First-principles data

At the DFT-r2SCAN level, N2SU2 [P-3m1] shows a maximum magnetic moment on an individual atom of 1.51 μ_B, a μ_0M_s of 0.00 T, a Fermi-level spin polarization magnitude of 0.0 % and an energy by which FM order is favored over the best competing order of -10.2 meV per magnetic atom. In the lab, N2SU2 (P-3m1) shows an ordered moment of 1.3 μB (for U, 4.2 K).
According to r2SCAN+rVV10, Bi2Li3Mn [I-42d] has a maximum magnetic moment on an individual atom of 4.24 μ_B, a μ_0M_s of 0.33 T, a Fermi-level spin polarization magnitude of 100 % and an energy by which FM order is favored over the best competing order of 102 meV per magnetic atom.
At the DFT-HSE06 level, KVWCl6 [P1] shows a maximum magnetic moment on an individual atom of 2.37 μ_B and a μ_0M_s of 0.00 T.
According to r2SCAN+rVV10, GeMnNi6 [P4/mmm] has a maximum magnetic moment on an individual atom of 3.52 μ_B, a μ_0M_s of 0.85 T, a Fermi-level spin polarization magnitude of 31 % and an energy by which FM order is favored over the best competing order of 35.1 meV per magnetic atom.